Relaxed structures from a DFT study of these cases:
- a Ga dangling bond (backed by three As) with Si in place of the Ga near the interface of Al2O3 on In0.5Ga0.5As(110)
- a Ga dangling bond (backed by three As) near the interface of Al2O3 on In0.5Ga0.5As(110)

They can include metastable forms and reference structures, such as a clean host or a free molecule. Learned potentials proposed many of the starting structures, and made any amorphous part.

A periodic cell (Al60As54Ga29H3In24O90Si, charge -2), relaxed in r2SCAN:
261
Lattice="11.849 0 0 0 12.4576 0 0.4713 -0.3127 30.4117" pbc="T T T"
As 1.805 4.365 0.15
As 1.651 8.399 0.169
As 7.348 8.469 0.164
Ga 9.328 2.439 0.421
As 7.564 4.301 0.419
As 1.908 0.309 0.52
Ga 3.183 6.43 0.514
As 7.916 0.085 0.607
Ga 3.277 2.509 0.639
Ga 8.742 6.538 0.569
Ga 8.947 10.253 0.599
Ga 2.788 10.439 0.786
H 8.823 0.32 1.798
In 0.324 4.287 2.333
As 10.409 6.312 2.442
In 0.241 8.359 2.381
In 6.09 0.066 2.5
In 0.156 0.183 2.505
In 6.091 8.4 2.459
As 10.503 10.445 2.529
As 4.622 2.228 2.649
As 10.471 2.296 2.642
In 6.125 4.361 2.59
As 4.468 6.368 2.642
As 4.472 10.474 2.576
As 1.757 0.099 4.612
As 7.699 0.097 4.609
Ga 3.123 2.188 4.64
As 1.768 4.273 4.57
As 7.733 4.272 4.65
Ga 9.107 6.338 4.58
As 1.743 8.381 4.572
As 7.716 8.408 4.551
Ga 3.101 10.465 4.64
Ga 9.089 10.483 4.583
Ga 9.087 2.186 4.67
Ga 3.147 6.338 4.679
In 0.172 4.216 6.65
In 6.123 8.372 6.647
In 0.173 0.076 6.695
In 6.108 0.071 6.692
As 4.494 2.147 6.723
In 6.104 4.226 6.705
As 4.507 6.303 6.736
As 10.428 6.299 6.69
In 0.163 8.383 6.651
As 4.504 10.444 6.685
As 10.417 10.46 6.684
As 10.419 2.143 6.759
As 1.75 8.352 8.744
Ga 3.134 10.419 8.75
As 1.763 0.039 8.782
As 7.679 0.049 8.802
Ga 3.118 2.127 8.798
Ga 9.059 2.118 8.821
As 1.742 4.198 8.768
As 7.691 4.189 8.803
Ga 3.116 6.274 8.772
Ga 9.063 6.267 8.773
As 7.701 8.346 8.755
Ga 9.053 10.436 8.752
As 4.494 6.232 10.819
In 6.094 8.302 10.831
In 12.005 8.329 10.83
As 4.511 10.386 10.801
As 10.386 10.403 10.835
In 6.072 0.028 10.881
In 12.01 0.016 10.863
As 4.468 2.091 10.893
As 10.395 2.088 10.911
In 6.089 4.154 10.881
In 12.011 4.156 10.874
As 10.406 6.24 10.877
As 1.784 -0.048 12.93
As 1.79 4.131 12.944
Ga 3.142 6.213 12.871
As 1.784 8.295 12.881
Ga 3.182 10.361 12.883
Ga 8.939 10.395 12.857
As 7.593 0.015 13.012
Ga 3.142 2.041 13.007
Ga 9.007 2.05 12.982
As 7.635 4.14 13.002
Ga 9.016 6.212 12.954
As 7.627 8.275 12.956
In 11.91 -0.122 14.903
In 11.966 8.339 14.906
As 10.286 10.307 14.872
As 10.483 2.034 14.978
In 12.046 4.103 15.022
As 4.399 6.184 14.985
As 10.449 6.186 14.991
As 4.527 10.391 14.972
As 4.478 2.009 15.149
In 6.022 4.106 15.108
In 6.026 8.243 15.066
In 6.246 -0.015 15.325
Ga 2.619 6.438 16.698
As 1.734 12.227 16.911
Ga 2.842 1.97 17.032
As 7.922 3.854 16.954
Ga 9.031 6.038 17.01
Si 3.23 10.261 17.001
Ga 8.95 10.262 16.958
As 1.464 8.552 17.073
As 7.591 8.086 17.186
Ga 9.571 1.77 17.283
As 1.495 4.219 17.3
As 7.822 -0.029 17.457
H 7.133 4 18.233
O 3.568 6.6 18.337
O 10.315 9.944 18.351
O 10.759 2.764 18.452
O 9.989 5.5 18.832
O 3.407 1.419 18.891
O 10.506 0.418 19.036
O 5.018 4.048 19.149
Al 11.344 4.374 19.053
Al 2.115 0.082 19.302
Al 10.993 11.284 19.282
Al 3.833 5.268 19.436
Al 3.855 7.852 19.55
O 5.208 8.982 19.518
Al 7.04 8.401 19.668
O 8.743 7.588 19.817
Al 9.722 9.045 19.784
O 0.819 11.14 19.768
O 8.053 9.819 19.856
Al 11.144 1.767 19.984
Al 4.058 2.642 19.991
O 6.299 11.553 20.074
O 1.106 1.341 20.23
O 2.799 4.048 20.209
Al 9.007 5.966 20.239
O 3.239 11.231 20.25
Al 4.909 10.563 20.29
O 5.934 2.228 20.368
Al 6.255 3.949 20.439
O 0.756 5.705 20.401
O 2.295 8.356 20.354
O 7.37 5.309 20.546
O 4.542 6.52 20.515
Al 1.912 10.097 20.633
O 11.031 3.571 20.705
O 11.219 8.456 20.723
Al 6.319 0.631 20.844
O 10.092 10.717 20.832
Al 0.793 7.383 20.929
Al 8.131 11.156 20.937
O 8.046 0.479 21.193
O 6.745 7.885 21.447
Al 1.679 4.589 21.467
Al 5.917 6.288 21.637
O 10.585 1.162 21.714
O 3.585 2.112 21.679
Al 1.888 1.752 21.758
O 9.87 5.888 21.827
O 5.406 4.485 21.9
O 5.055 10.027 22.014
O 5.155 0.297 22.073
Al 11.143 9.894 22.056
Al 10.304 4.168 22.212
O 1.111 9.846 22.186
Al 8.915 1.397 22.369
O 1.194 3.169 22.489
O 8.865 3.174 22.626
Al 6.532 9.216 22.62
O 7.761 10.53 22.582
O 2.624 5.409 22.704
O 0.555 7.047 22.723
O 1.389 0.446 22.823
Al 11.48 0.374 23.015
Al 4.878 1.888 23.016
Al 10.614 7.13 22.976
Al 4.697 11.416 23.098
O 5.16 6.523 23.2
O 10.322 8.845 23.229
O 6.625 2.045 23.333
Al 4.306 4.939 23.369
O 11.032 11.212 23.372
O 3.071 11.016 23.624
O 11.226 4.331 23.68
Al 1.93 9.683 23.795
O 8.919 0.462 23.91
Al 1.937 6.58 23.914
O 2.859 8.165 23.891
Al 7.611 3.29 24.031
O 4.311 3.32 24.103
O 6.129 8.62 24.218
O 6.025 11.429 24.242
Al 2.392 0.219 24.339
O 4.171 0.735 24.312
O 11.253 1.543 24.321
Al 0.588 2.917 24.269
Al 7.796 11.507 24.286
Al 4.481 7.577 24.42
O 10.068 6.587 24.545
O 6.872 4.672 24.675
Al 10.663 10.029 24.671
O 2.049 1.988 24.87
O 3.544 5.926 24.906
O 0.553 9.441 24.902
O 8.865 10.283 25.072
Al 9.754 1.395 25.232
Al 11.221 5.225 25.227
O 8.748 2.843 25.365
O 0.877 6.281 25.373
Al 3.619 2.529 25.539
Al 5.481 0.105 25.553
O 1.781 11.846 25.696
O 12.081 3.713 25.834
Al 6.498 8.333 25.92
O 7.277 0.048 25.995
O 7.469 6.858 26.118
Al 9.219 6.918 26.059
O 4.812 7.949 26.166
Al 6.748 5.173 26.321
O 4.853 1.587 26.531
O 4.591 11.27 26.475
Al 3.686 5.406 26.608
O 10.832 10.384 26.567
O 2.901 3.786 26.697
O 10.168 5.593 26.693
Al 0.742 9.715 26.701
O 2.532 9.468 26.754
Al 8.82 9.992 26.833
Al 2.828 11.268 26.947
O 9.923 1.327 26.971
O 7.002 9.665 26.952
O 5.259 5.216 27.113
Al 1.127 6.644 27.127
O 9.418 8.298 27.144
Al 8.784 2.897 27.187
Al 1.232 3.524 27.288
O 2.838 6.755 27.445
O 7.546 4.152 27.532
O 12.087 8.095 27.525
Al 3.679 8.36 27.489
Al 7.702 0.152 27.727
Al 5.612 10.517 27.747
O 0.637 5.135 27.954
O 0.988 11.02 27.993
O 8.943 11.354 27.957
O 3.075 0.205 28.102
O 0.817 2.011 28.108
Al 4.71 0.949 28.209
O 7.713 1.832 28.214
O 10.191 3.473 28.193
Al 10.734 5.111 28.288
Al 10.84 11.131 28.279
O 6.062 12.122 28.41
Al 10.886 1.794 28.523
Al 10.596 8.124 28.529
O 4.591 9.394 28.548
Al 1.306 0.252 28.726
Al 6.698 3.167 28.899
O 11.322 0.154 29.038
O 5.148 2.283 29.295
O 10.381 6.515 29.284
O 10.554 9.685 29.336
H 4.775 6.164 29.825

A periodic cell (Al60As54Ga29H3In24O90Si, charge -1, net moment 1 μB), relaxed in r2SCAN:
261
Lattice="11.849 0 0 0 12.4576 0 0.4713 -0.3127 30.4117" pbc="T T T"
As 1.627 4.195 0.19
As 1.598 8.328 0.189
As 7.313 8.413 0.168
As 1.629 0.083 0.307
As 7.594 4.385 0.459
Ga 3.046 6.279 0.517
Ga 8.798 6.569 0.645
As 7.798 0.042 0.722
Ga 9.081 2.329 0.663
Ga 8.876 10.19 0.687
Ga 2.763 2.182 0.911
Ga 2.696 10.392 0.854
H 8.685 0.151 1.946
In 0.188 4.222 2.401
In 0.209 8.319 2.425
In 0.092 0.042 2.456
As 10.375 6.292 2.537
In 6.017 8.311 2.455
In 5.929 0.003 2.586
In 6.002 4.285 2.552
As 4.358 6.293 2.628
As 4.386 10.372 2.628
As 10.403 10.356 2.613
As 4.458 2.157 2.66
As 10.429 2.171 2.732
As 1.674 0.027 4.606
As 1.683 4.204 4.605
As 7.625 4.184 4.631
Ga 8.998 6.263 4.628
As 1.682 8.322 4.619
As 7.606 8.325 4.579
Ga 8.974 10.401 4.642
As 7.589 0.023 4.658
Ga 3.037 2.117 4.702
Ga 8.984 2.099 4.724
Ga 3.067 6.265 4.696
Ga 3.03 10.404 4.697
In 11.944 0.01 6.694
In 6.034 4.159 6.721
In 11.936 4.152 6.683
As 10.337 6.228 6.722
In 6.032 8.303 6.684
In 11.922 8.313 6.676
As 4.428 10.382 6.739
As 10.334 10.395 6.713
In 6.023 0.008 6.755
As 4.418 2.086 6.769
As 10.339 2.076 6.796
As 4.43 6.23 6.751
As 1.685 -0.018 8.791
As 7.614 -0.009 8.845
Ga 3.038 2.07 8.829
As 1.665 4.139 8.796
As 7.621 4.128 8.824
Ga 3.04 6.212 8.786
Ga 8.986 6.207 8.806
As 1.674 8.29 8.764
As 7.63 8.288 8.778
Ga 3.053 10.361 8.792
Ga 8.982 10.376 8.779
Ga 8.991 2.058 8.861
As 4.434 6.179 10.824
As 4.444 10.333 10.841
In 6.004 -0.025 10.916
In 11.948 -0.036 10.878
As 4.406 2.04 10.911
As 10.332 2.035 10.95
In 6.025 4.101 10.904
In 11.942 4.104 10.903
As 10.341 6.188 10.901
In 6.028 8.252 10.852
In 11.942 8.274 10.852
As 10.327 10.35 10.851
As 1.74 -0.092 12.94
Ga 3.091 6.165 12.871
As 1.732 8.245 12.9
Ga 3.128 10.312 12.923
Ga 8.881 10.355 12.858
As 7.534 -0.03 13.043
Ga 3.091 2 13.017
Ga 8.951 2.006 13.019
As 1.741 4.087 12.961
As 7.58 4.094 13.03
Ga 8.955 6.164 12.969
As 7.574 8.233 12.971
In 11.901 8.294 14.905
As 10.242 10.277 14.858
In 11.87 12.302 14.902
As 10.456 2.003 15.006
In 12.02 4.074 15.046
As 4.361 6.141 14.979
As 10.401 6.137 14.997
As 4.466 10.346 15.032
In 5.989 4.069 15.146
In 5.974 8.202 15.071
As 4.445 1.974 15.154
In 6.194 -0.055 15.353
Ga 2.591 6.42 16.676
Ga 8.919 10.24 16.934
As 1.694 12.216 16.925
Ga 2.821 1.961 17.022
As 7.913 3.803 16.997
Ga 9.01 5.993 17.018
Si 3.139 10.197 17.044
As 1.378 8.493 17.083
As 7.572 8.034 17.175
Ga 9.592 1.739 17.316
As 1.488 4.21 17.321
As 7.809 -0.045 17.46
H 7.175 3.941 18.315
O 3.57 6.607 18.302
O 10.343 9.948 18.282
O 10.804 2.783 18.465
O 3.411 1.414 18.895
O 9.977 5.507 18.858
O 10.504 0.44 19.015
O 4.98 4.037 19.121
Al 11.343 4.399 19.097
Al 11.002 11.296 19.205
Al 2.124 0.092 19.298
Al 3.797 5.265 19.396
Al 3.867 7.852 19.513
Al 7.049 8.413 19.613
O 5.19 9.015 19.559
Al 9.754 9.063 19.723
O 8.066 9.838 19.678
O 0.807 11.141 19.744
O 8.773 7.625 19.876
Al 11.179 1.778 19.964
Al 4.029 2.654 19.988
O 6.284 11.528 20.069
O 2.784 4.054 20.225
O 1.121 1.323 20.265
Al 9.005 5.991 20.256
O 2.303 8.321 20.334
Al 4.873 10.581 20.342
O 3.22 11.256 20.269
O 5.944 2.261 20.393
Al 6.25 3.98 20.371
O 0.712 5.66 20.405
O 7.351 5.353 20.527
O 4.535 6.5 20.482
Al 1.91 10.064 20.532
O 10.955 3.564 20.744
O 11.299 8.499 20.656
Al 6.328 0.641 20.756
O 10.088 10.704 20.76
Al 8.11 11.16 20.762
Al 0.8 7.353 20.895
O 8.06 0.489 21.106
O 6.705 7.911 21.383
Al 1.663 4.569 21.49
Al 5.93 6.289 21.584
O 10.679 1.142 21.686
O 3.559 2.105 21.669
Al 1.869 1.738 21.8
O 5.432 4.466 21.884
O 9.832 5.888 21.872
Al 11.197 9.905 21.973
O 5.253 0.369 22.07
O 1.207 9.912 22.149
O 4.991 10.141 22.104
Al 9.022 1.363 22.239
Al 10.216 4.155 22.247
O 7.776 10.437 22.388
O 1.146 3.154 22.519
Al 6.468 9.212 22.546
O 8.751 3.097 22.605
O 2.632 5.394 22.707
O 0.579 7.031 22.705
O 1.421 0.45 22.956
Al 4.831 1.92 23.002
Al 10.639 7.103 23.005
Al 11.473 0.374 23.066
O 5.201 6.546 23.159
O 10.426 8.831 23.169
Al 4.766 11.562 23.239
Al 4.333 4.977 23.332
O 11.051 11.19 23.299
O 8.953 0.389 23.716
O 11.142 4.34 23.721
Al 1.985 9.611 23.715
O 2.906 8.125 23.817
O 6.461 1.912 23.887
Al 1.973 6.567 23.913
Al 7.974 11.336 23.945
O 4.284 3.366 24.043
O 4.092 0.683 24.148
Al 7.601 3.248 24.115
O 3.223 10.842 24.129
O 6.145 8.687 24.174
O 6.277 11.642 24.176
Al 0.474 2.944 24.306
O 11.185 1.51 24.376
Al 4.538 7.593 24.397
Al 2.351 0.516 24.487
O 6.918 4.707 24.631
O 10.136 6.661 24.624
Al 10.729 9.984 24.601
O 2.071 2.194 24.944
O 3.608 5.967 24.904
O 0.696 9.598 24.89
O 8.883 10.222 24.947
Al 6.016 0.598 25.296
Al 9.499 1.231 25.253
O 8.829 2.88 25.349
Al 11.243 5.282 25.271
O 0.92 6.339 25.385
Al 3.699 2.74 25.582
O 12.097 3.79 25.86
Al 6.567 8.447 25.889
O 2.069 -0.244 26.033
O 7.737 0.429 25.973
Al 3.347 10.995 25.979
O 7.535 6.952 26.056
O 4.849 8.079 26.12
Al 9.284 6.973 26.159
O 5.024 1.757 26.335
Al 6.858 5.256 26.27
O 4.968 11.434 26.279
O 10.797 10.266 26.383
Al 3.789 5.548 26.64
O 2.987 3.934 26.739
O 2.568 9.613 26.744
Al 0.701 9.842 26.742
O 10.217 5.6 26.768
Al 8.983 10.042 26.774
O 10.074 1.387 26.904
O 7.143 9.763 26.899
O 5.38 5.347 27.07
Al 1.196 6.746 27.139
Al 9.002 3.007 27.17
Al 1.314 3.602 27.265
O 9.457 8.318 27.27
O 2.913 6.899 27.434
O 7.754 4.282 27.466
Al 3.764 8.501 27.497
O 12.157 8.197 27.565
Al 5.782 10.697 27.676
Al 7.964 0.312 27.757
O 0.958 1.915 27.815
Al 1.763 0.239 27.864
O 0.638 11.258 27.927
O 9.085 11.4 27.941
O 0.745 5.216 27.955
Al 4.974 1.162 28.089
O 3.427 0.446 28.212
O 6.305 -0.162 28.287
Al 11.092 1.771 28.307
O 8.022 1.98 28.287
O 10.42 3.456 28.316
Al 10.858 5.156 28.371
O 4.751 9.543 28.442
Al 10.67 8.196 28.616
Al 10.808 11.34 28.648
Al 6.923 3.321 28.841
O 5.409 2.543 29.016
O 10.93 0.45 29.369
O 10.485 6.562 29.353
O 10.582 9.745 29.466
H 4.604 5.972 29.793

A periodic cell (Al60As54Ga29H3In24O90Si), relaxed in r2SCAN:
261
Lattice="11.849 0 0 0 12.4576 0 0.4713 -0.3127 30.4117" pbc="T T T"
As 1.647 4.128 0.131
As 1.623 8.238 0.172
As 7.355 8.272 0.171
As 1.627 12.438 0.303
As 7.815 4.156 0.427
Ga 3.088 6.194 0.475
Ga 9.067 1.913 0.645
Ga 8.893 6.467 0.659
Ga 8.931 10.041 0.721
Ga 2.729 10.301 0.811
As 7.722 12.291 0.793
Ga 2.754 2.097 0.856
H 8.527 12.304 2.076
In 0.219 4.129 2.347
In 0.273 8.222 2.427
In 6.112 4.166 2.492
In 6.053 8.211 2.459
In 0.165 12.357 2.492
As 10.482 2.031 2.628
As 4.45 2.117 2.615
As 4.428 6.164 2.57
As 10.435 6.202 2.553
As 10.441 10.242 2.636
As 4.399 10.256 2.605
In 5.838 12.398 2.692
As 1.687 4.111 4.569
As 7.659 4.097 4.614
Ga 9.031 6.178 4.631
As 1.737 8.211 4.611
As 7.627 8.231 4.58
As 1.725 12.39 4.622
Ga 3.058 2.047 4.689
Ga 8.998 2.01 4.65
Ga 3.121 6.146 4.651
Ga 3.067 10.299 4.695
Ga 8.989 10.304 4.653
As 7.598 12.392 4.665
In 0.119 -0.068 6.695
As 10.359 1.998 6.723
In 0.105 4.08 6.666
In 6.06 4.078 6.711
As 4.451 6.143 6.723
As 10.361 6.156 6.717
In 0.108 8.23 6.665
In 6.05 8.22 6.688
As 4.456 10.304 6.733
As 10.362 10.314 6.704
In 6.037 -0.061 6.775
As 4.434 2.016 6.751
As 1.703 -0.078 8.787
As 7.639 -0.072 8.841
Ga 3.051 2.012 8.819
Ga 9.009 1.997 8.816
As 1.676 4.077 8.777
As 7.644 4.067 8.806
Ga 3.057 6.146 8.766
Ga 9.005 6.149 8.804
As 1.697 8.229 8.752
As 7.647 8.225 8.773
Ga 3.071 10.301 8.786
Ga 9.003 10.31 8.774
As 4.449 6.131 10.803
In 6.039 8.207 10.848
In 11.958 8.227 10.842
As 4.459 10.291 10.832
As 10.343 10.303 10.841
In 6.018 -0.065 10.912
In 11.961 -0.081 10.876
As 4.418 1.997 10.896
As 10.346 1.989 10.911
In 6.041 4.053 10.89
In 11.955 4.058 10.892
As 10.357 6.143 10.892
Ga 8.889 10.327 12.847
As 1.75 -0.12 12.935
As 1.75 4.059 12.948
Ga 3.104 6.133 12.856
As 1.746 8.214 12.884
Ga 3.137 10.283 12.919
As 7.546 -0.057 13.033
Ga 3.099 1.973 13.006
Ga 8.964 1.977 12.996
As 7.591 4.064 13.014
Ga 8.962 6.135 12.959
As 7.585 8.205 12.962
As 10.253 10.267 14.843
In 11.898 8.275 14.878
In 11.883 12.29 14.903
As 10.467 1.991 14.99
In 12.027 4.064 15.037
As 4.37 6.128 14.966
As 10.399 6.122 14.987
As 4.47 10.328 15.028
As 4.452 1.964 15.14
In 5.999 4.055 15.134
In 5.984 8.188 15.064
In 6.193 -0.068 15.342
Ga 2.597 6.427 16.66
Ga 8.924 10.251 16.916
As 1.712 12.218 16.924
Ga 2.827 1.976 17.011
As 7.918 3.811 16.989
Ga 9.007 6.007 17.015
Si 3.128 10.174 17.035
As 1.359 8.485 17.062
As 7.575 8.049 17.171
Ga 9.595 1.751 17.307
As 1.494 4.223 17.311
As 7.813 -0.04 17.441
H 7.172 3.933 18.304
O 3.57 6.646 18.287
O 10.343 9.982 18.273
O 10.795 2.823 18.454
O 9.971 5.546 18.85
O 3.411 1.454 18.893
O 10.505 0.483 18.993
O 4.978 4.085 19.117
Al 11.336 4.437 19.084
Al 10.998 11.337 19.189
Al 2.121 0.135 19.294
Al 3.796 5.316 19.392
Al 3.86 7.905 19.486
Al 7.044 8.455 19.607
O 5.192 9.061 19.554
Al 9.746 9.109 19.716
O 8.057 9.882 19.672
O 0.799 11.187 19.743
Al 11.176 1.822 19.949
O 8.77 7.67 19.871
Al 4.024 2.704 19.979
O 6.275 11.581 20.065
O 2.782 4.105 20.223
Al 9.001 6.036 20.248
O 1.117 1.37 20.258
O 2.297 8.37 20.323
Al 4.87 10.624 20.335
O 3.217 11.3 20.26
O 5.937 2.315 20.401
Al 6.244 4.034 20.37
O 0.709 5.712 20.402
O 7.347 5.402 20.522
O 4.529 6.556 20.472
Al 1.906 10.11 20.524
O 10.955 3.611 20.735
O 11.29 8.549 20.656
O 10.078 10.756 20.748
Al 8.102 11.21 20.749
Al 6.321 0.692 20.752
Al 0.795 7.404 20.885
O 8.055 0.541 21.093
O 6.704 7.962 21.382
Al 1.659 4.625 21.484
Al 5.921 6.347 21.578
O 10.675 1.19 21.671
O 3.554 2.157 21.665
Al 1.865 1.794 21.789
O 5.426 4.526 21.885
O 9.83 5.939 21.866
Al 11.189 9.961 21.959
O 5.251 0.424 22.074
O 1.199 9.968 22.142
O 4.983 10.192 22.103
Al 9.019 1.415 22.223
Al 10.219 4.208 22.237
O 7.764 10.497 22.383
O 1.145 3.208 22.518
Al 6.465 9.263 22.541
O 8.753 3.149 22.601
O 2.622 5.451 22.709
O 0.572 7.09 22.702
Al 11.477 0.428 23.048
O 1.424 0.507 22.953
Al 4.826 1.982 22.99
Al 10.631 7.163 22.993
O 5.189 6.61 23.154
O 10.422 8.891 23.165
Al 4.761 11.615 23.232
Al 4.322 5.041 23.323
O 11.042 11.249 23.287
O 8.942 0.445 23.705
O 11.138 4.397 23.72
Al 1.968 9.674 23.707
O 2.893 8.192 23.822
O 6.455 1.976 23.885
Al 1.963 6.632 23.908
Al 7.959 11.393 23.941
O 4.28 3.429 24.037
Al 7.602 3.309 24.104
O 3.21 10.905 24.131
O 4.095 0.745 24.155
O 6.144 8.744 24.174
O 6.259 11.692 24.186
Al 0.474 3.005 24.3
O 11.187 1.567 24.358
Al 4.53 7.662 24.394
Al 2.351 0.574 24.483
O 6.934 4.767 24.641
O 10.131 6.727 24.619
Al 10.717 10.044 24.585
O 3.602 6.038 24.903
O 0.698 9.688 24.902
O 8.863 10.277 24.947
O 2.067 2.248 24.956
Al 9.513 1.285 25.223
Al 6.004 0.67 25.273
O 8.828 2.927 25.342
Al 11.237 5.348 25.262
O 0.91 6.41 25.386
Al 3.699 2.805 25.575
O 12.094 3.851 25.861
Al 6.557 8.525 25.893
O 2.058 -0.189 26.038
O 7.723 0.475 25.957
Al 3.33 11.038 25.969
O 7.528 7.027 26.065
O 4.823 8.193 26.118
Al 9.279 7.047 26.153
O 5.021 1.819 26.336
Al 6.857 5.326 26.274
O 4.937 11.486 26.304
O 10.774 10.334 26.359
Al 3.784 5.624 26.635
O 2.995 4.001 26.736
O 10.201 5.661 26.759
O 2.523 9.723 26.819
Al 0.655 9.96 26.759
Al 8.987 10.114 26.777
O 10.095 1.425 26.874
O 7.139 9.836 26.918
Al 8.991 3.064 27.146
O 5.378 5.449 27.065
Al 1.185 6.833 27.135
Al 1.326 3.682 27.26
O 9.454 8.386 27.282
O 2.904 6.976 27.427
O 7.739 4.325 27.471
Al 3.741 8.579 27.512
O 12.151 8.291 27.576
Al 7.926 0.353 27.723
Al 5.761 10.75 27.69
Al 1.763 0.33 27.818
O 0.949 1.984 27.815
O 0.746 5.288 27.947
O 0.5 11.469 27.954
O 9.081 11.479 27.974
Al 4.965 1.231 28.084
O 3.398 0.568 28.245
Al 11.09 1.865 28.241
O 6.287 -0.106 28.297
O 8.043 2.006 28.263
O 10.408 3.516 28.309
Al 10.859 5.22 28.349
O 4.741 9.596 28.478
Al 10.669 8.265 28.619
Al 6.956 3.34 28.845
Al 10.728 11.491 28.787
O 5.432 2.595 29.022
O 10.514 6.617 29.35
O 10.7 0.719 29.502
O 10.586 9.823 29.489
H 4.631 5.888 29.739
